Relaxed structures from a DFT study of these cases:
- bis(ethylcyclopentadienyl)ruthenium adsorbed on amorphous HfO2 with 6.7 F per nm²
- the reaction Ru(EtCp)2 → Ru(EtCp)* + EtCp* (Ru(EtCp)2 = bis(ethylcyclopentadienyl)ruthenium) on amorphous HfO2 with 6.7 F per nm²

They can include metastable forms and reference structures, such as a clean host or a free molecule. Learned potentials proposed many of the starting structures, and made any amorphous part.

A slab (C14F8H24Hf28O55Ru), relaxed in r2SCAN+rVV10 with the first 49 atoms held:
130
Lattice="11.0452 0 0 -0.3012 10.8186 0 0 0 35" pbc="T T F"
H 3.936 6.808 6
O 4.146 7.474 6.655
H 0.503 1.544 7.021
H 2.618 3.776 7.006
O 1.034 0.885 7.479
O 1.971 3.436 7.627
H 6.892 8.544 7.691
O 1.544 9.102 7.87
O 9.528 8.735 8.066
Hf 3.057 7.979 8.209
H 4.377 10.627 8.22
O 2.018 6.307 8.3
O 4.565 9.685 8.312
O 6.901 8.256 8.61
Hf -0.088 9.996 8.558
O 10.165 4.413 8.75
Hf 2.333 1.742 8.914
O 4.261 1.958 8.916
Hf 1.026 4.792 8.981
H 6.879 6.044 8.958
O 9.872 0.572 9.287
O 6.962 5.309 9.578
O 7.57 2.533 9.751
Hf 8.725 8.243 9.782
O 1.72 0.124 9.932
Hf 5.617 9.168 10.042
O 1.548 3.061 10.13
Hf 8.717 4.309 10.109
O 3.958 7.954 10.117
Hf 5.618 2.347 10.356
O 9.403 6.454 10.39
O 10.53 9.066 10.431
O 5.564 0.263 10.567
Hf 8.797 1.012 10.78
O 7.66 9.826 10.836
O 0.983 5.385 10.872
O 5.046 4.194 10.951
O 6.887 7.56 10.973
O 9.74 2.813 11.216
Hf 6.206 5.764 11.69
O 1.466 8.172 11.661
Hf 0.732 10.249 11.7
Hf -0.152 6.857 11.828
Hf 0.517 3.438 11.92
O 7.726 4.499 11.956
O 4.279 2.08 12.061
O 6.846 1.814 12.203
Hf 3.387 7.977 12.179
O 5.192 9.052 12.168
O 9.955 0.185 12.255
O 0.983 1.495 12.356
O 4.177 6.144 12.358
O 10.298 5.042 12.614
O 2.765 10.184 12.58
Hf 5.182 0.328 12.654
Hf 4.033 3.96 12.814
O 9.397 8.114 12.821
Hf 7.381 8.714 12.763
O 2.049 4.101 13.191
O 6.844 6.843 13.389
Hf 7.387 3.193 13.597
O 6.705 10.458 13.581
O 5.772 4.408 13.655
O 0.408 9.881 13.729
O 0.397 6.849 13.937
Hf 10.732 1.056 13.991
O -0.038 3.138 14.234
O 2.978 8.082 14.237
O 8.798 1.791 14.303
O 4.42 0.131 14.533
O 3.789 2.733 14.54
Hf 10.301 5.111 14.602
O 8.307 4.739 14.727
Hf 2.22 10.096 14.738
Hf 10.111 8.591 14.766
O 7.87 8.622 14.939
O 1.527 1.166 15.036
O 6.399 1.939 14.979
Hf 1.91 3.287 15.123
Hf 7.798 0.314 15.241
Hf 7.489 6.589 15.239
O 9.499 10.498 15.305
O 3.326 5.16 15.385
Hf 1.909 6.846 15.402
O 9.489 6.792 15.641
O 0.867 5.022 15.838
F 5.482 7.111 15.796
Hf 4.621 1.587 15.911
O 0.953 8.597 15.869
F 3.033 10.813 16.636
F 6.259 0.179 16.679
F 5.211 3.499 16.814
Hf 4.639 5.486 16.785
F 2.874 2.623 16.876
F 6.786 5.525 16.914
F 3.169 7.036 17.067
H 7.388 2.865 17.229
H 9.535 4.467 17.306
C 8.395 2.547 17.446
H 0.121 10.453 17.401
C 9.544 3.396 17.459
C 8.846 1.216 17.787
C 10.685 2.607 17.815
H 8.212 0.357 17.979
C 10.265 1.254 18.024
H 0.645 2.977 17.956
C 0.091 0.084 18.344
F 4.254 5.278 18.637
H 1.961 1.13 18.651
H 10.231 10.141 18.849
C 1.316 0.429 19.18
Ru 9.222 2.57 19.44
H 1.603 10.35 19.379
H 1.025 0.88 20.131
H 8.216 10.185 20.263
H 7.219 4.382 20.531
C 8.007 3.713 20.84
H 9.82 5.029 20.884
C 9.381 4.054 21.026
H 6.939 1.763 21.056
C 7.862 2.32 21.117
C 10.076 2.871 21.421
C 8.204 10.155 21.354
C 9.142 1.787 21.483
H 0.087 2.8 21.633
H 10.476 0.152 21.668
H 8.5 9.156 21.675
H 7.174 10.314 21.679
C 9.442 0.391 21.929
H 9.391 0.359 23.025

A slab (C14F8H24Hf28O55Ru), relaxed in r2SCAN+rVV10 with the first 49 atoms held:
130
Lattice="11.0452 0 0 -0.3012 10.8186 0 0 0 35" pbc="T T F"
H 3.936 6.808 6
O 4.146 7.474 6.655
H 0.503 1.544 7.021
H 2.618 3.776 7.006
O 1.034 0.885 7.479
O 1.971 3.436 7.627
H 6.892 8.544 7.691
O 1.544 9.102 7.87
O 9.528 8.735 8.066
Hf 3.057 7.979 8.209
H 4.377 10.627 8.22
O 2.018 6.307 8.3
O 4.565 9.685 8.312
O 6.901 8.256 8.61
Hf -0.088 9.996 8.558
O 10.165 4.413 8.75
Hf 2.333 1.742 8.914
O 4.261 1.958 8.916
Hf 1.026 4.792 8.981
H 6.879 6.044 8.958
O 9.872 0.572 9.287
O 6.962 5.309 9.578
O 7.57 2.533 9.751
Hf 8.725 8.243 9.782
O 1.72 0.124 9.932
Hf 5.617 9.168 10.042
O 1.548 3.061 10.13
Hf 8.717 4.309 10.109
O 3.958 7.954 10.117
Hf 5.618 2.347 10.356
O 9.403 6.454 10.39
O 10.53 9.066 10.431
O 5.564 0.263 10.567
Hf 8.797 1.012 10.78
O 7.66 9.826 10.836
O 0.983 5.385 10.872
O 5.046 4.194 10.951
O 6.887 7.56 10.973
O 9.74 2.813 11.216
Hf 6.206 5.764 11.69
O 1.466 8.172 11.661
Hf 0.732 10.249 11.7
Hf -0.152 6.857 11.828
Hf 0.517 3.438 11.92
O 7.726 4.499 11.956
O 4.279 2.08 12.061
O 6.846 1.814 12.203
Hf 3.387 7.977 12.179
O 5.192 9.052 12.168
O 9.965 0.181 12.25
O 0.986 1.499 12.358
O 4.177 6.145 12.358
O 10.302 5.042 12.622
O 2.771 10.189 12.581
Hf 5.171 0.324 12.652
Hf 4.034 3.958 12.818
O 9.402 8.115 12.818
Hf 7.383 8.713 12.754
O 2.049 4.095 13.196
O 6.848 6.846 13.387
Hf 7.39 3.19 13.595
O 6.702 10.458 13.556
O 5.774 4.405 13.652
O 0.418 9.887 13.729
O 0.399 6.854 13.939
Hf 10.74 1.061 13.99
O 2.98 8.091 14.237
O 8.803 1.784 14.274
O -0.036 3.14 14.253
O 4.422 0.145 14.54
O 3.795 2.733 14.551
Hf 10.303 5.111 14.611
O 8.304 4.748 14.728
Hf 2.226 10.107 14.745
Hf 10.122 8.597 14.763
O 7.876 8.641 14.929
O 1.531 1.172 15.044
O 6.418 1.934 15.001
Hf 1.918 3.292 15.135
Hf 7.809 0.29 15.213
Hf 7.496 6.602 15.237
O 9.516 10.503 15.311
O 3.328 5.179 15.376
Hf 1.909 6.856 15.4
O 9.493 6.804 15.641
O 0.875 5.033 15.84
F 5.482 7.133 15.771
Hf 4.637 1.594 15.926
O 0.956 8.608 15.872
F 3.343 0.004 16.648
F 6.293 0.094 16.634
F 5.227 3.555 16.742
Hf 4.641 5.518 16.772
F 2.889 2.637 16.89
F 6.794 5.579 16.93
H 7.474 3.061 16.976
F 3.168 7.046 17.074
C 8.445 2.737 17.313
H 9.585 4.663 17.393
C 9.578 3.586 17.504
H 0.147 10.652 17.458
C 8.862 1.395 17.645
H 8.217 0.528 17.765
C 10.672 2.785 17.962
C 10.243 1.424 18.05
H 0.609 3.152 18.223
C 0.037 0.237 18.391
H 5.973 1.862 18.437
F 4.282 5.269 18.63
H 10.135 10.273 18.802
H 1.871 1.264 18.91
H 4.558 1.004 19.119
C 1.183 0.538 19.347
C 5.343 1.737 19.323
Ru 8.983 2.655 19.383
H 4.866 2.698 19.523
H 1.452 10.45 19.553
H 6.656 4.209 20.172
H 6.602 0.268 20.28
H 0.807 0.941 20.29
C 6.222 1.273 20.482
C 7.44 3.596 20.593
C 7.385 2.175 20.772
C 8.716 4.059 21.035
H 9.061 5.082 21.015
C 8.642 1.773 21.338
H 5.608 1.191 21.386
C 9.459 2.933 21.499
H 8.916 0.761 21.597
H 10.463 2.956 21.894

A slab (C14F8H24Hf28O55Ru), relaxed in r2SCAN+rVV10 with the first 49 atoms held:
130
Lattice="11.0452 0 0 -0.3012 10.8186 0 0 0 35" pbc="T T F"
H 3.936 6.808 6
O 4.146 7.474 6.655
H 0.503 1.544 7.021
H 2.618 3.776 7.006
O 1.034 0.885 7.479
O 1.971 3.436 7.627
H 6.892 8.544 7.691
O 1.544 9.102 7.87
O 9.528 8.735 8.066
Hf 3.057 7.979 8.209
H 4.377 10.627 8.22
O 2.018 6.307 8.3
O 4.565 9.685 8.312
O 6.901 8.256 8.61
Hf -0.088 9.996 8.558
O 10.165 4.413 8.75
Hf 2.333 1.742 8.914
O 4.261 1.958 8.916
Hf 1.026 4.792 8.981
H 6.879 6.044 8.958
O 9.872 0.572 9.287
O 6.962 5.309 9.578
O 7.57 2.533 9.751
Hf 8.725 8.243 9.782
O 1.72 0.124 9.932
Hf 5.617 9.168 10.042
O 1.548 3.061 10.13
Hf 8.717 4.309 10.109
O 3.958 7.954 10.117
Hf 5.618 2.347 10.356
O 9.403 6.454 10.39
O 10.53 9.066 10.431
O 5.564 0.263 10.567
Hf 8.797 1.012 10.78
O 7.66 9.826 10.836
O 0.983 5.385 10.872
O 5.046 4.194 10.951
O 6.887 7.56 10.973
O 9.74 2.813 11.216
Hf 6.206 5.764 11.69
O 1.466 8.172 11.661
Hf 0.732 10.249 11.7
Hf -0.152 6.857 11.828
Hf 0.517 3.438 11.92
O 7.726 4.499 11.956
O 4.279 2.08 12.061
O 6.846 1.814 12.203
Hf 3.387 7.977 12.179
O 5.192 9.052 12.168
O 9.948 0.188 12.251
O 0.982 1.493 12.345
O 4.18 6.144 12.363
O 10.289 5.049 12.603
O 2.767 10.182 12.573
Hf 5.173 0.323 12.652
Hf 4.037 3.959 12.815
O 9.392 8.115 12.826
Hf 7.377 8.713 12.767
O 2.052 4.106 13.186
O 6.848 6.838 13.391
Hf 7.385 3.181 13.613
O 6.694 10.458 13.589
O 5.775 4.399 13.664
O 0.41 9.878 13.722
O 0.398 6.852 13.933
Hf 10.716 1.059 13.974
O -0.046 3.148 14.2
O 2.974 8.086 14.238
O 8.79 1.794 14.373
O 4.398 0.15 14.528
O 3.789 2.74 14.544
Hf 10.296 5.127 14.586
O 8.312 4.727 14.746
Hf 2.209 10.1 14.736
Hf 10.108 8.595 14.77
O 7.847 8.619 14.949
O 1.508 1.173 15.025
O 6.412 1.939 15.029
Hf 1.908 3.288 15.114
Hf 7.479 6.586 15.245
O 9.483 10.49 15.234
Hf 7.778 0.271 15.272
O 3.314 5.16 15.394
Hf 1.906 6.849 15.399
O 9.482 6.796 15.634
O 0.851 5.018 15.831
F 5.466 7.101 15.789
Hf 4.611 1.588 15.922
O 0.947 8.596 15.871
H 10.716 2.677 16.502
F 6.156 0.132 16.65
F 2.998 10.814 16.636
F 5.195 3.497 16.838
Hf 4.625 5.479 16.795
F 2.85 2.617 16.875
F 6.771 5.538 16.929
F 3.159 7.039 17.07
H 8.61 3.644 17.327
C 10.507 2.606 17.579
C 10.018 1.221 17.839
H 9.958 4.689 17.783
H 0.847 0.004 17.909
C 8.636 0.814 17.907
H 7.784 1.48 17.936
C 9.514 3.703 17.937
C 10.813 0.042 17.968
H 0.418 2.758 18.088
C 9.649 9.737 18.14
C 8.297 10.201 18.112
H 7.403 9.607 18.23
H 9.967 8.713 18.265
F 4.214 5.277 18.643
H 9.214 3.626 18.985
H 1.707 1.644 19.664
Ru 9.639 0.326 19.783
H 2.48 3.044 20.414
H 0.047 3.38 20.547
C 1.841 2.18 20.605
C 0.501 2.616 21.186
H 2.373 1.518 21.291
H 8.595 2.568 21.341
C 10.562 1.504 21.376
C 9.139 1.641 21.447
C 10.855 0.114 21.568
H 0.492 10.489 21.56
C 8.562 0.357 21.686
H 7.511 0.141 21.79
C 9.325 10.23 21.762
H 9.223 9.169 21.932
H 0.668 3.1 22.156

A slab (C14F8H24Hf28O55Ru), relaxed in r2SCAN+rVV10 with the first 49 atoms held:
130
Lattice="11.0452 0 0 -0.3012 10.8186 0 0 0 35" pbc="T T F"
H 3.936 6.808 6
O 4.146 7.474 6.655
H 0.503 1.544 7.021
H 2.618 3.776 7.006
O 1.034 0.885 7.479
O 1.971 3.436 7.627
H 6.892 8.544 7.691
O 1.544 9.102 7.87
O 9.528 8.735 8.066
Hf 3.057 7.979 8.209
H 4.377 10.627 8.22
O 2.018 6.307 8.3
O 4.565 9.685 8.312
O 6.901 8.256 8.61
Hf -0.088 9.996 8.558
O 10.165 4.413 8.75
Hf 2.333 1.742 8.914
O 4.261 1.958 8.916
Hf 1.026 4.792 8.981
H 6.879 6.044 8.958
O 9.872 0.572 9.287
O 6.962 5.309 9.578
O 7.57 2.533 9.751
Hf 8.725 8.243 9.782
O 1.72 0.124 9.932
Hf 5.617 9.168 10.042
O 1.548 3.061 10.13
Hf 8.717 4.309 10.109
O 3.958 7.954 10.117
Hf 5.618 2.347 10.356
O 9.403 6.454 10.39
O 10.53 9.066 10.431
O 5.564 0.263 10.567
Hf 8.797 1.012 10.78
O 7.66 9.826 10.836
O 0.983 5.385 10.872
O 5.046 4.194 10.951
O 6.887 7.56 10.973
O 9.74 2.813 11.216
Hf 6.206 5.764 11.69
O 1.466 8.172 11.661
Hf 0.732 10.249 11.7
Hf -0.152 6.857 11.828
Hf 0.517 3.438 11.92
O 7.726 4.499 11.956
O 4.279 2.08 12.061
O 6.846 1.814 12.203
Hf 3.387 7.977 12.179
O 5.192 9.052 12.168
O 9.959 0.183 12.25
O 0.981 1.498 12.352
O 4.181 6.146 12.361
O 10.292 5.044 12.606
O 2.765 10.181 12.577
Hf 5.18 0.324 12.651
Hf 4.037 3.96 12.81
O 9.399 8.115 12.821
Hf 7.38 8.712 12.768
O 2.051 4.108 13.186
O 6.857 6.833 13.392
Hf 7.389 3.19 13.602
O 6.694 10.458 13.588
O 5.775 4.408 13.654
O 0.41 9.883 13.729
O 0.405 6.849 13.935
Hf 10.727 1.055 13.986
O -0.043 3.143 14.233
O 2.975 8.084 14.242
O 8.791 1.78 14.291
O 4.405 0.156 14.524
O 3.801 2.75 14.543
Hf 10.303 5.128 14.59
Hf 2.216 10.106 14.739
O 8.32 4.72 14.761
Hf 10.11 8.597 14.769
O 7.861 8.619 14.93
O 1.534 1.177 15.014
O 6.42 1.957 15.024
Hf 1.917 3.298 15.112
Hf 7.489 6.589 15.249
Hf 7.794 0.303 15.255
O 9.49 10.491 15.288
O 3.311 5.161 15.403
Hf 1.906 6.855 15.407
O 9.49 6.799 15.634
O 0.849 5.011 15.845
F 5.472 7.101 15.783
Hf 4.618 1.595 15.916
O 0.944 8.598 15.876
F 3.319 0.005 16.636
F 6.185 0.124 16.632
H 9.911 2.887 16.599
F 5.194 3.501 16.845
Hf 4.634 5.488 16.797
F 2.849 2.622 16.872
F 6.779 5.538 16.93
F 3.165 7.044 17.074
C 9.812 2.018 17.231
H 7.584 1.903 17.514
H 6.974 8.958 17.456
H 0.88 1.363 17.622
C 8.555 1.442 17.652
C 10.865 1.223 17.777
H 0.016 5.08 18.31
H 9.346 5.446 18.27
H 8.448 8.381 18.27
C 7.464 8.832 18.425
C 8.848 0.303 18.503
C 10.272 0.184 18.552
F 4.257 5.309 18.655
C 10.207 5.346 18.939
H 10.705 7.457 18.892
H 6.86 8.132 19.008
H 10.513 10.236 19.086
C 7.586 10.174 19.157
H 6.602 10.641 19.237
Ru 9.689 2.149 19.355
C 10.486 6.683 19.631
C 9.946 4.235 19.908
H 7.715 4.177 20.047
H 9.628 7.005 20.225
H 7.935 9.988 20.177
H 0.301 6.603 20.297
H 0.96 3.525 20.424
C 8.669 3.783 20.368
C 10.938 3.438 20.567
C 8.868 2.716 21.298
C 10.275 2.501 21.421
H 8.094 2.174 21.819
H 10.754 1.767 22.05

A slab (C14F8H24Hf28O55Ru), relaxed in r2SCAN+rVV10 with the first 49 atoms held:
130
Lattice="11.0452 0 0 -0.3012 10.8186 0 0 0 35" pbc="T T F"
H 3.936 6.808 6
O 4.146 7.474 6.655
H 0.503 1.544 7.021
H 2.618 3.776 7.006
O 1.034 0.885 7.479
O 1.971 3.436 7.627
H 6.892 8.544 7.691
O 1.544 9.102 7.87
O 9.528 8.735 8.066
Hf 3.057 7.979 8.209
H 4.377 10.627 8.22
O 2.018 6.307 8.3
O 4.565 9.685 8.312
O 6.901 8.256 8.61
Hf -0.088 9.996 8.558
O 10.165 4.413 8.75
Hf 2.333 1.742 8.914
O 4.261 1.958 8.916
Hf 1.026 4.792 8.981
H 6.879 6.044 8.958
O 9.872 0.572 9.287
O 6.962 5.309 9.578
O 7.57 2.533 9.751
Hf 8.725 8.243 9.782
O 1.72 0.124 9.932
Hf 5.617 9.168 10.042
O 1.548 3.061 10.13
Hf 8.717 4.309 10.109
O 3.958 7.954 10.117
Hf 5.618 2.347 10.356
O 9.403 6.454 10.39
O 10.53 9.066 10.431
O 5.564 0.263 10.567
Hf 8.797 1.012 10.78
O 7.66 9.826 10.836
O 0.983 5.385 10.872
O 5.046 4.194 10.951
O 6.887 7.56 10.973
O 9.74 2.813 11.216
Hf 6.206 5.764 11.69
O 1.466 8.172 11.661
Hf 0.732 10.249 11.7
Hf -0.152 6.857 11.828
Hf 0.517 3.438 11.92
O 7.726 4.499 11.956
O 4.279 2.08 12.061
O 6.846 1.814 12.203
Hf 3.387 7.977 12.179
O 5.192 9.052 12.168
O 9.974 0.175 12.236
O 0.988 1.503 12.355
O 4.178 6.146 12.361
O 10.297 5.039 12.617
O 2.77 10.187 12.582
Hf 5.179 0.325 12.655
Hf 4.034 3.958 12.816
O 9.399 8.121 12.818
Hf 7.379 8.716 12.766
O 2.044 4.095 13.195
O 6.864 6.836 13.39
Hf 7.39 3.191 13.597
O 5.774 4.411 13.65
O 6.695 10.456 13.591
O 0.418 9.885 13.727
O 0.404 6.848 13.932
Hf 10.733 1.052 13.971
O 2.973 8.09 14.24
O 8.794 1.77 14.25
O -0.05 3.133 14.267
O 4.416 0.157 14.535
O 3.799 2.744 14.55
Hf 10.301 5.119 14.604
Hf 2.223 10.113 14.746
O 8.314 4.716 14.778
Hf 10.115 8.6 14.761
O 7.867 8.627 14.945
O 1.524 1.173 15.034
O 6.421 1.955 15.003
Hf 1.916 3.288 15.129
Hf 7.488 6.595 15.247
Hf 7.794 0.313 15.257
O 9.506 10.502 15.292
O 3.307 5.172 15.387
Hf 1.899 6.86 15.4
O 9.49 6.802 15.618
F 5.466 7.107 15.758
Hf 4.639 1.6 15.927
O 0.851 5.015 15.856
O 0.941 8.603 15.872
H 9.639 2.032 16.506
F 3.34 0.012 16.642
F 6.241 0.158 16.659
F 5.204 3.533 16.808
Hf 4.615 5.505 16.785
F 2.866 2.629 16.883
F 6.768 5.584 16.954
F 3.162 7.063 17.062
C 8.986 1.75 17.317
H 7.716 3.58 17.56
C 8.015 2.612 17.93
H 9.411 10.515 17.904
C 9.051 0.528 18.091
H 9.18 5.363 18.168
H 10.829 5.985 18.196
H 0.861 3.867 18.422
F 4.179 5.272 18.622
C 9.882 5.975 18.738
H 9.505 7 18.761
C 7.465 1.933 19.06
C 8.11 0.66 19.157
H 1.403 1.387 19.297
Ru 9.655 2.204 19.313
C 0.439 3.404 19.301
H 5.405 2.337 19.36
H 6.67 4.538 19.531
C 0.733 2.089 19.772
C 6.345 2.427 19.921
H 7.594 10.73 19.905
C 10.047 5.422 20.146
C 10.549 4.014 20.196
C 6.505 3.872 20.379
H 9.097 5.478 20.684
H 10.752 6.052 20.702
H 6.246 1.767 20.787
H 5.61 4.218 20.896
C -0.022 1.872 20.964
H 7.362 3.959 21.047
C 10.265 3.056 21.222
H -0.018 0.975 21.565
H 9.601 3.214 22.059

A slab (C14F8H24Hf28O55Ru), relaxed in r2SCAN+rVV10 with the first 49 atoms held:
130
Lattice="11.0452 0 0 -0.3012 10.8186 0 0 0 35" pbc="T T F"
H 3.936 6.808 6
O 4.146 7.474 6.655
H 0.503 1.544 7.021
H 2.618 3.776 7.006
O 1.034 0.885 7.479
O 1.971 3.436 7.627
H 6.892 8.544 7.691
O 1.544 9.102 7.87
O 9.528 8.735 8.066
Hf 3.057 7.979 8.209
H 4.377 10.627 8.22
O 2.018 6.307 8.3
O 4.565 9.685 8.312
O 6.901 8.256 8.61
Hf -0.088 9.996 8.558
O 10.165 4.413 8.75
Hf 2.333 1.742 8.914
O 4.261 1.958 8.916
Hf 1.026 4.792 8.981
H 6.879 6.044 8.958
O 9.872 0.572 9.287
O 6.962 5.309 9.578
O 7.57 2.533 9.751
Hf 8.725 8.243 9.782
O 1.72 0.124 9.932
Hf 5.617 9.168 10.042
O 1.548 3.061 10.13
Hf 8.717 4.309 10.109
O 3.958 7.954 10.117
Hf 5.618 2.347 10.356
O 9.403 6.454 10.39
O 10.53 9.066 10.431
O 5.564 0.263 10.567
Hf 8.797 1.012 10.78
O 7.66 9.826 10.836
O 0.983 5.385 10.872
O 5.046 4.194 10.951
O 6.887 7.56 10.973
O 9.74 2.813 11.216
Hf 6.206 5.764 11.69
O 1.466 8.172 11.661
Hf 0.732 10.249 11.7
Hf -0.152 6.857 11.828
Hf 0.517 3.438 11.92
O 7.726 4.499 11.956
O 4.279 2.08 12.061
O 6.846 1.814 12.203
Hf 3.387 7.977 12.179
O 5.192 9.052 12.168
O 9.962 0.183 12.249
O 0.985 1.498 12.353
O 4.18 6.146 12.36
O 10.292 5.044 12.606
O 2.767 10.181 12.578
Hf 5.18 0.325 12.654
Hf 4.036 3.96 12.813
O 9.397 8.116 12.822
Hf 7.379 8.715 12.766
O 2.049 4.107 13.189
O 6.858 6.838 13.391
Hf 7.387 3.189 13.599
O 6.696 10.455 13.587
O 5.774 4.41 13.655
O 0.412 9.881 13.727
O 0.404 6.847 13.934
Hf 10.73 1.058 13.985
O -0.042 3.141 14.231
O 2.975 8.082 14.241
O 8.792 1.781 14.288
O 4.404 0.152 14.529
O 3.795 2.745 14.544
Hf 10.302 5.12 14.59
Hf 2.216 10.102 14.739
O 8.318 4.719 14.759
Hf 10.111 8.597 14.764
O 7.865 8.623 14.947
O 1.531 1.174 15.024
O 6.408 1.949 15.002
Hf 1.913 3.291 15.118
Hf 7.492 6.587 15.245
Hf 7.798 0.305 15.253
O 9.501 10.498 15.285
O 3.31 5.163 15.397
Hf 1.904 6.85 15.405
O 9.491 6.797 15.63
O 0.846 5.011 15.849
F 5.475 7.105 15.782
Hf 4.619 1.593 15.92
O 0.948 8.599 15.874
F 3.32 -0.001 16.642
F 6.191 0.143 16.636
F 5.207 3.51 16.817
Hf 4.636 5.491 16.788
F 2.858 2.623 16.878
F 6.783 5.542 16.927
H 10.19 3.404 17.129
F 3.164 7.038 17.076
H 7.691 2.415 17.19
C 8.588 1.866 17.448
C 9.919 2.401 17.428
C 10.813 1.406 17.925
H 10.328 9.065 17.865
C 8.682 0.517 17.98
H 0.838 1.512 18.02
H 7.555 10.668 18.184
C 10.061 0.242 18.268
H 1.376 10.147 18.582
F 4.283 5.299 18.65
C 10.297 9.744 18.729
H 6.104 1.605 18.909
C 0.649 9.82 19.327
H 9.593 9.304 19.442
Ru 9.327 1.938 19.463
H 5.59 3.125 19.65
H 0.968 8.84 19.685
C 5.642 2.045 19.796
H 4.618 1.675 19.876
H 7.693 4.238 20.171
H 0.672 10.52 20.166
C 8.308 3.473 20.62
H 10.34 4.414 20.634
C 9.711 3.568 20.865
C 6.447 1.671 21.038
C 7.856 2.18 21.047
H 6.471 0.584 21.153
C 10.142 2.339 21.447
C 9.002 1.487 21.563
H 0.107 2.098 21.741
H 5.936 2.061 21.927
H 8.995 0.486 21.97

A slab (C14F8H24Hf28O55Ru), relaxed in r2SCAN+rVV10 with the first 49 atoms held:
130
Lattice="11.0452 0 0 -0.3012 10.8186 0 0 0 35" pbc="T T F"
H 3.936 6.808 6
O 4.146 7.474 6.655
H 0.503 1.544 7.021
H 2.618 3.776 7.005
O 1.034 0.885 7.479
O 1.971 3.436 7.627
H 6.892 8.544 7.691
O 1.544 9.102 7.87
O 9.528 8.735 8.066
Hf 3.057 7.979 8.209
H 4.377 10.627 8.22
O 2.018 6.307 8.3
O 4.565 9.685 8.312
O 6.901 8.256 8.61
Hf -0.088 9.996 8.558
O 10.165 4.413 8.75
Hf 2.333 1.742 8.914
O 4.261 1.958 8.916
Hf 1.026 4.792 8.981
H 6.879 6.044 8.958
O 9.872 0.572 9.287
O 6.962 5.309 9.578
O 7.57 2.533 9.751
Hf 8.725 8.243 9.782
O 1.72 0.124 9.932
Hf 5.617 9.168 10.042
O 1.548 3.061 10.13
Hf 8.717 4.309 10.109
O 3.958 7.954 10.117
Hf 5.618 2.347 10.356
O 9.403 6.454 10.39
O 10.53 9.066 10.431
O 5.564 0.263 10.567
Hf 8.797 1.012 10.78
O 7.66 9.826 10.836
O 0.983 5.385 10.872
O 5.046 4.194 10.951
O 6.887 7.56 10.973
O 9.74 2.813 11.216
Hf 6.206 5.764 11.69
O 1.466 8.172 11.661
Hf 0.732 10.249 11.7
Hf -0.152 6.857 11.828
Hf 0.517 3.438 11.92
O 7.726 4.499 11.956
O 4.279 2.08 12.061
O 6.846 1.814 12.203
Hf 3.387 7.977 12.179
O 5.192 9.052 12.168
O 9.993 0.171 12.214
O 1 1.502 12.348
O 4.182 6.143 12.354
O 10.29 5.043 12.596
O 2.758 10.166 12.578
Hf 5.235 0.324 12.665
Hf 4.026 3.962 12.801
Hf 7.354 8.734 12.784
O 9.368 8.131 12.887
O 2.042 4.113 13.186
O 6.848 6.855 13.422
Hf 7.372 3.18 13.6
O 6.719 10.453 13.617
O 5.765 4.406 13.654
O 0.41 9.865 13.719
O 0.419 6.842 13.916
Hf 10.734 1.045 13.951
O 8.806 1.779 14.187
O -0.041 3.124 14.225
O 3.005 8.079 14.237
O 4.387 0.178 14.501
O 3.772 2.758 14.543
Hf 10.316 5.097 14.578
Hf 2.224 10.101 14.714
O 8.349 4.656 14.75
Hf 10.136 8.593 14.796
O 1.525 1.156 15.012
O 6.39 1.933 15.069
Hf 1.882 3.279 15.118
O 7.81 8.606 15.115
Hf 7.511 6.507 15.263
O 9.529 10.492 15.275
Hf 7.888 0.392 15.357
O 3.324 5.187 15.365
Hf 1.916 6.841 15.371
O 9.502 6.756 15.581
O 0.861 5.009 15.833
O 0.972 8.592 15.849
Hf 4.572 1.615 15.893
F 5.491 7.195 15.872
H 8.456 2.631 16.37
F 5.94 10.484 16.441
F 3.057 10.814 16.633
F 6.663 5.297 16.73
Hf 4.589 5.489 16.798
F 2.769 2.605 16.86
F 5.04 3.481 16.876
F 3.145 7.053 17.067
Ru 6.915 8.645 17.146
H 10.729 1.417 17.19
C 8.513 1.901 17.181
H 10.334 7.866 17.498
C 9.828 1.635 17.753
H 10.244 9.621 17.778
C 10.036 8.637 18.208
C 7.657 2.168 18.32
H 6.635 2.517 18.265
H 8.235 6.293 18.336
C 7.837 7.281 18.516
C 8.585 8.507 18.485
F 4.189 5.298 18.654
H 1.144 0.317 18.8
C 7.7 9.565 18.869
H 7.959 10.615 18.911
H 1.49 2.031 18.957
C 6.508 7.592 18.962
C 9.739 1.657 19.129
H 5.697 6.888 19.107
H 0.881 8.527 19.243
C 6.418 8.993 19.18
C 1.153 1.151 19.506
C 8.384 1.993 19.474
C -0.18 8.445 19.482
H 5.53 9.53 19.477
H 10.685 7.461 19.92
C 10.826 1.382 20.123
H 10.622 9.203 20.226
H 1.895 0.929 20.275
H 8.009 2.082 20.486
H 10.546 0.52 20.743
H 10.881 2.223 20.825
